Q: What does DFT-r2SCAN give for triclinic CdLi2SiSeS2Te (P1)?
A: The mean electronic relative permittivity is 5.234 and the long-wavelength refractive index (mean over directions) is 2.288.